Calculated properties

Within the study of adsorption in HSE06 (starting from r2SCAN+rVV10's structures), the (111) surface plane of Na8SnSb4 (space group Fd-3m, No. 227) is found to have a CO adsorption energy (HSE06) of -0.14 eV.